DFT results

crystal	space group	case	theory	remark	result
isolated neutral Sc–Te diatomic system	-	b = 0 trajectory on the lowest electronic state found, as a function of relative translational energy	scalar-relativistic ωB97M-V	not checked against measurements	r_min(E = 1 eV) 1.960 Å; r_min(E = 3 eV) 1.879 Å; r_min(E = 10 eV) 1.702 Å; r_min(E = 30 eV) 1.457 Å; r_min(E = 100 eV) 1.148 Å; r_min(E = 300 eV) 0.864 Å
Al3Zr	Pm-3m	stoichiometric crystal	RPBE + transition-state theory with r2SCAN vibrations	the same calculation in r2SCAN missed its lab check on diffusion in compounds; a lower path may exist	Arrhenius activation energy of the Al net-transport diffusion coefficient (not the tracer one) at 300 °C 1.42 eV; log10 D_Al (cm²/s) at 100 °C, net transport, not tracer -21.4; log10 D_Al (cm²/s) at 300 °C, net transport, not tracer -14.7; log10 D_Al (cm²/s) at 400 °C, net transport, not tracer -12.8
bare Cu(111)	-	reaction HfCp(NMe2)3 → C11H22HfN3* + H* (by C-H scission; HfCp(NMe2)3 = (cyclopentadienyl)tris(dimethylamido)hafnium) at a full inhibitor layer of acetic acid (bound by AcOH → C2H3O2* + ½ H2; 6.7 per nm²), 1.48 nm² cell, gas at 10 Pa	transition-state theory on r2SCAN+rVV10	not checked against measurements; a product has no bond to the surface, and might desorb; the inhibitors move aside, over an unknown barrier; with estimated vibrations	lg(k_rev/s⁻¹), T = 250 °C 3.7
TiCl4 adsorption on diamond(100)-(2 × 1) with both dimer atoms each bearing one H	-	molecular adsorption, coverage 0.99 nm⁻²	RPBE-D3//r2SCAN+rVV10	not checked against measurements; the gap nearly closes, so it's sensitive to the cell and method	electronic adsorption energy ΔE_ads, exothermic negative -0.38 eV
indium gallium zinc oxide	P2/m	(O_i + H_i) complex, Ga and Zn ordered in rows, charge +1, C1 symmetry, local vibrational mode: the 3rd highest of 4, shared by the defect's O and H	PBEsol at r2SCAN's lattice	its lab check passed, but had no case like this	harmonic wavenumber 963 cm⁻¹
wurtzite Al0.75Sc0.25N with B on 8.33% of the cation sites	-	(0001) film at +2% biaxial strain, one quasi-random Al32Sc12B4N48 cell	DFT (r2SCAN)	not checked against measurements	stiffened longitudinal acoustic velocity along c 9.04 km s⁻¹
Si-Si bond cleavage in Si(SiH3)2(OH)-SiH3 (a cluster model of silicon) by NH2O⁻ in aqueous solution	-	extra explicit waters: 3, etchant: 1 M, mechanism: associative	PBE0-D3(BJ)/SMD//B3LYP-D4	this method missed its lab check; the change with temperature is unreliable	lg(k/s⁻¹) per bond from Eyring theory at 80 °C and c(etchant) = 1 mol/L 5.1
Co	P63/mmc	free-standing 1.78 nm thick (0001) film, 9 atomic layers	r2SCAN on rescaled PBEsol geometries	-	density of states at the Fermi level 0.764 states/(eV atom)
interstitial In in a-SiCN:H with 39 at.% H	-	q = 0, ensemble mean over amorphous models, lowest-energy site in each	DFT (r2SCAN)	this method missed its lab check; the glass is a bond-switching model	distance from In to its nearest neighbor 2.48 Å
amorphous Al2O3 with 7.2 OH per nm²	-	MoOCl4 adsorbed on a full inhibitor layer of bis(dimethylamino)dimethylsilane (bound by SiMe2(NMe2)2 + H* → SiC4H12N* + C2H7N; 1.8 per nm²), 1.11 nm² cell	transition-state theory on r2SCAN+rVV10	not checked against measurements; one patch of a glass that a learned potential made; the slab has a lower form; with estimated vibrations	Arrhenius activation energy of molecular desorption at 400 °C 0.59 eV; log10 of the prefactor of molecular desorption in s⁻¹ at 400 °C 16.6; log10(k_des/s⁻¹) for molecular desorption at 250 °C 10.8; log10(k_des/s⁻¹) for molecular desorption at 400 °C 12.1; log10(k_des/s⁻¹) for molecular desorption at 550 °C 12.9
polar orthorhombic (Pca21) Hf0.5Zr0.5O2 with Ce on 12.5% of the cation sites	-	(111) film at -2% biaxial strain, one quasi-random Hf14Zr14Ce4O64 cell, single domain, axis 1 the long one and 3 along the polarization as counted from fluorite	r2SCAN+rVV10	-	clamped-ion piezoelectric coefficient e33 0.65 C/m2; internal-relaxation part of the piezoelectric stress coefficient e33 -2.68 C/m2; clamped-ion elastic constant C33 448 GPa
amorphous In-Ga-Zn-O (In:Ga:Zn = 3:1:2)	-	O atom (bonded to 2 In, 1 Ga and 1 Zn at 2.02 to 2.24 Å), melt-quench model no. 2, without defects	HSE06 on r2SCAN geometries	such values missed their lab check; a learned potential made the glass	NQCC C_Q for ¹⁷O 2.01 MHz
free-standing (100) slab of polar orthorhombic (Pca21) Hf0.5Zr0.5O2 with 6 cation layers	-	[001] polar axis, layer-by-layer Hf/Zr ordering, biaxial strain ε = +3%, adsorbate-free	r2SCAN+rVV10	not checked against measurements; it may have no barrier to the lower form; only metastable	interlayer spacing between cation layers 1 and 2 (numbered from the positively polarized surface) 2.459 Å; interlayer spacing between cation layers 2 and 3 (numbered from the positively polarized surface) 2.592 Å; interlayer spacing between cation layers 3 and 4 (numbered from the positively polarized surface) 2.584 Å; interlayer spacing between cation layers 4 and 5 (numbered from the positively polarized surface) 2.576 Å; interlayer spacing between cation layers 5 and 6 (numbered from the positively polarized surface) 2.724 Å
amorphous In-Ga-Zn-O (In:Ga:Zn = 3:1:1)	-	O atom (bonded to 3 In and 1 Zn; 2.54 Å from the defect) at an O vacancy holding two H (charge +2; as one H on metal and a hydroxyl; the missing O was bonded to 3 In; nearest metals In at 1.8 Å, In at 2.5 Å, In at 2.7 Å, Zn at 3.3 Å and In at 3.5 Å)	HSE06 on r2SCAN geometries	such values missed their lab check; a learned potential made the glass	NQCC C_Q for ¹⁷O 4.43 MHz
the reaction Al(CH3)* → Al* + CH3* on Al/Ir-terminated IrAl(110)	-	-	harmonic transition-state theory on rev-vdW-DF2	this method missed its lab check on barriers; the barrier may be too low, as DFT didn't follow the whole path	lg(k_fwd/s⁻¹) at 200 °C -4.8; lg(k_fwd/s⁻¹) at 300 °C -1.8; lg(k_fwd/s⁻¹) at 400 °C 0.3; log10 of the site-normalized backward rate constant in s⁻¹ at unit coverages, 300 °C 6.0
Si vacancy with added H near the interface of SiO2 on the polar faces of 4H-SiC	-	at a depth of 3.2 Å in 4H-SiC, measured from interface 1 between its Si face (0001) and SiO2	HISS	one site in one model; the defect moves or rebonds away from this site; the passivant doesn't stay bonded at the defect; not checked against measurements	E_bind relative to an isolated H atom (Fermi energy at the 4H-SiC VBM, positive for exothermic binding) 3.09 eV
V- and N-doped o-HfO2 (Pca2₁), V on 3.12% of cation sites and N on 1.56% of anion sites	-	zero stress, single Hf31VO63N SQS, lowest-energy unconstrained switching path found, 32 f.u. reversed	r2SCAN+rVV10	-	volume per cation at the transition state 32.70 Å³; calculated E_gap (at the transition state) 2.52 eV
Me2NH on bare Pd(111)	-	molecular adsorption, coverage 0.95 nm⁻²	r2SCAN+rVV10	this method missed its lab check	electronic adsorption energy ΔE_ads, exothermic negative -1.46 eV
C54 titanium disilicide	-	-	r2SCAN+rVV10	-	(V − V_rev-vdW-DF2)/V_rev-vdW-DF2 for the relaxed structures -1.7 %
SiMe3(NHSiMe3) adsorbed on bare Pt(111)	-	molecular adsorption, coverage 0.94 nm⁻²	r2SCAN+rVV10	at best metastable, as a reacted form is lower in r2SCAN+rVV10	d_min(H_ads-Pt_surf) 2.18 Å; largest C-H bond length change upon adsorption 0.020 Å
wurtzite GaN with Y on 16.7% of the cation sites	-	(0001) film at -1% biaxial strain, one quasi-random Ga40Y8N48 cell	DFT (r2SCAN)	not checked against measurements	lattice parameter a 3.259 Å; unit-cell edge c 5.300 Å
amorphous In-Ga-Zn-O (In:Ga:Zn = 5:1:6)	-	In atom (bonded to 6 O; to 5 O without the defect; 3.78 Å from the defect) at an O vacancy holding one H (charge -1; as H on metal; the missing O was bonded to 3 In; nearest metals In at 1.9 Å, In at 2.2 Å, In at 2.4 Å, In at 2.5 Å and Ga at 3.6 Å)	DFT (r2SCAN)	not checked against measurements; a learned potential made the glass; it may ionize in a larger cell; metals trap two of the electrons, and in HSE06 such forms are almost never as stable as charge +1; includes a lasting rearrangement of the glass; without the cell's charged background, about 0.2 eV higher per unit of positive charge; with the core hole its sign may differ	initial-state In 1s binding energy relative to the average for indium in the defect-free film -0.50 eV; In 1s binding energy shift in the initial-state approximation, relative to the same atom without the defect -0.60 eV
missing O atom near the interface of amorphous Al2O3 with amorphous InGa3Zn2O8	-	interface 2, depth 3.9 Å into a-InGa3Zn2O8, CN(Ga) = 2, CN(Zn) = 1	hybrid DFT (HSE06)	one site in one model	total spin magnetization in charge state +1 1 μ_B; minimum Ga-Zn distance across the vacancy (q = +1) 3.01 Å; largest local magnetic moment by Hirshfeld analysis, on Ga, charge state +1 0.35 μ_B
gas-phase Sb(NH2)⁺ production via e⁻ + Sb(NH2)2 → Sb(NH2)⁺ + NH2 + 2e⁻	-	-	PBE0-D3(BJ)//ωB97X-D3(BJ)	not checked against measurements	0 K thermochemical threshold energy 9.92 eV
amorphous In-Zn mixed oxide with a molar In-to-Zn ratio of 1:5	-	O atom (neighbours Zn at 1.89 Å (which has 3 O), Zn at 1.91 Å (4 O), In at 2.03 Å (4 O); 3.22 Å from the defect) at an O vacancy (charge +1; the missing O was bonded to 1 In and 3 Zn; nearest metals Zn at 1.3 Å, Zn at 1.7 Å, Zn at 2.3 Å, In at 2.6 Å and Zn at 3.3 Å)	HSE06 on r2SCAN geometries	not checked against measurements; a learned potential made the glass; it may ionize in a larger cell; this form is never the stable one in HSE06	oxygen-17 isotropic hyperfine coupling (HFC) -22.1 MHz; smallest-magnitude principal value of the ¹⁷O hyperfine tensor -14.7 MHz; oxygen-17 principal hyperfine parameter A of intermediate magnitude -15.3 MHz; largest-magnitude principal component of the oxygen-17 hyperfine interaction -36.2 MHz
elemental ruthenium	P6_3/mmc	under uniaxial compression along [2-1-10], all other stress components relaxed	DFT (r2SCAN)	past the first instability in r2SCAN	minimum phonon frequency over q-points commensurate with a small supercell at a compressive strain of 14% (excluding acoustic modes at Γ, imaginary given as negative) -1.88 THz; minimum phonon frequency over q-points commensurate with a small supercell at a compressive strain of 15.3% (excluding acoustic modes at Γ, imaginary given as negative) -3.06 THz
amorphous In-Ga-Zn-O (In:Ga:Zn = 1:2:1)	-	O atom (bonded to 1 In and 2 Ga; 3.27 Å from the defect) at an O vacancy (charge 0; the missing O was bonded to 2 Ga and 1 Zn; nearest metals Zn at 1.6 Å, Ga at 1.6 Å, Ga at 1.6 Å, Ga at 3.1 Å and Ga at 3.3 Å)	DFT (r2SCAN)	not checked against measurements; a learned potential made the glass; with the core hole its sign may differ	initial-state O 1s binding energy relative to the average for oxygen in the defect-free film -0.15 eV; O 1s binding energy shift in the initial-state approximation, relative to the same atom without the defect 0.02 eV
OH⁻-induced Si–H bond rupture in SiH(SiH3)2-H (a molecular model of silicon) in aqueous media	-	extra explicit waters: 4, etchant: 1 M, mechanism: associative	ωB97M-V/SMD//B3LYP-D4	this method missed its lab check; the change with temperature is unreliable	largest free energy barrier at 80 °C measured from the reactants or any preceding minimum 79.4 kJ mol⁻¹; lg(k/s⁻¹) per bond from Eyring theory at 80 °C and c(etchant) = 1 mol/L 1.1
aqueous In(OH)2(H2O)-OIn(OH)2(H2O) + HCl reaction (In–O cleavage, In2O3 cluster model)	-	with 3 extra waters treated explicitly, 1 mol L⁻¹ preassembled etchant, metal first coordinates the incoming group	r2SCAN-D4/SMD//B3LYP-D4	this method missed its lab check; includes the metal's uptake of water; the metal may hold too few waters; forms with a further bridge, which can be much lower, were left out	free energy of the pre-reaction complex with respect to the isolated reactants at 25 °C -83.4 kJ mol⁻¹; Gibbs free energy change at 25 °C from the separated reactants to transition state 1 (In-Cl bond-forming step) -67.9 kJ mol⁻¹; free energy at 25 °C of the intermediate with the bond unbroken and a new non-aqua ligand on the metal centre, relative to the isolated reactants -106.4 kJ mol⁻¹; ΔG(TS2, In–O cleavage + H transfer) vs. separated reactants at 25 °C -75.4 kJ mol⁻¹; ΔG of the product complex vs. separated reactants (25 °C) -84.5 kJ mol⁻¹
β-trisilicon tetranitride	-	(B_Si + B_Si) complex, charge -1, spin 1/2, about Cs symmetry, nucleus: Si with 4 N at 1.73 to 1.76 Å, 3.28 Å from the atom with the most spin, mean of 4 alike	r2SCAN on HSE06 geometries	the isotropic part lacks core polarization	isotropic part of the ²⁹Si hyperfine tensor 3.19 MHz; silicon-29 dipolar hyperfine coupling constant (A∥ − A_iso)/2 -0.56 MHz
SiMe4 adsorbed on hydroxylated rutile SnO2(110), with 4.7 terminal OH and 4.7 bridging OH per nm²	-	molecular adsorption, coverage 0.78 nm⁻²	r2SCAN+rVV10	-	E_def(surface) 0.02 eV; adsorbate preparation energy 0.01 eV; interaction energy of the strained adsorbate and surface in the distortion/interaction analysis -0.46 eV; E_c^nl contribution to E_ads -0.31 eV
gas-phase dissociation GaCl2(OiPr) → GaCl(OiPr) + Cl	-	-	ωB97M-V//ωB97X-D3(BJ)	not checked against measurements	ΔE_diss(0 K) 4.21 eV